{"formula": "hexagonal MoSnS4", "sg": "P-6m2, no. 187", "case": "(0001) plane strained biaxially by -0.75%", "xc": "PBE+D3(BJ)", "remark": "without LO-TO splitting", "highest optical phonon frequency at Γ [cm^-1]": 431}
{"formula": "double perovskite InAgCs2F6", "sg": "Fm-3m, no. 225", "xc": "GGA-PBEsol", "remark": "without LO-TO splitting", "highest optical phonon frequency at Γ [cm^-1]": 472}
{"formula": "hcp Ag", "sg": "P63/mmc", "xc": "SevenNet-l3i5 (machine-learned potential)", "remark": "without LO-TO splitting", "highest optical phonon frequency at Γ [cm^-1]": 150}
{"formula": "SnSi3", "sg": "R3m", "case": "+0.5% uniaxial strain along [11-20]", "xc": "PET-OMAD-S (machine-learned potential)", "remark": "without LO-TO splitting", "highest optical phonon frequency at Γ [cm^-1]": 452}
{"formula": "hexagonal CuAl", "sg": "P-6m2, no. 187", "case": "(0001) plane strained biaxially by +2.4%", "xc": "SevenNet-l3i5 (machine-learned potential)", "remark": "without LO-TO splitting", "highest optical phonon frequency at Γ [cm^-1]": 300}
{"formula": "K2SnBr6", "sg": "Fm-3m", "case": "at 2 GPa", "xc": "LDA", "remark": "without LO-TO splitting", "highest optical phonon frequency at Γ [cm^-1]": 235}
{"formula": "orthorhombic InRbSe", "sg": "Cmcm, no. 63", "xc": "MACE-MPA-0 (machine-learned potential)", "remark": "without LO-TO splitting", "highest optical phonon frequency at Γ [cm^-1]": 119}
{"formula": "trigonal MoZrCN", "sg": "P3m1, no. 156", "xc": "GGA-PBEsol", "remark": "without LO-TO splitting", "highest optical phonon frequency at Γ [cm^-1]": 634}
{"formula": "NbMoN2", "sg": "P-6m2", "xc": "GGA-PBEsol", "remark": "without LO-TO splitting", "highest optical phonon frequency at Γ [cm^-1]": 583}
{"formula": "tetragonal tin dioxide", "sg": "P4_2/nmc, no. 137", "observed": "SnO2 (rutile, P42/mnm): highest zone-centre phonon 776 cm⁻¹ (B2g Raman)", "xc": "PBE+U", "remark": "without LO-TO splitting", "highest optical phonon frequency at Γ [cm^-1]": 663}
{"formula": "ZnHgSeTe", "sg": "Pmm2", "xc": "GGA-PBE", "remark": "without LO-TO splitting", "highest optical phonon frequency at Γ [cm^-1]": 172}
{"formula": "K3Ta2NbO9", "sg": "P4/mmm", "xc": "SevenNet-l3i5 (machine-learned potential)", "remark": "without LO-TO splitting", "highest optical phonon frequency at Γ [cm^-1]": 786}